Computed values

[hybrid DFT (HSE06)] Cs₂KHSe₂O₈ (C2/m, monoclinic): Cs–neighbour distance averaged over the 9 closest atoms = 3.245 Å, K–neighbour distance averaged over the 9 closest atoms = 3.042 Å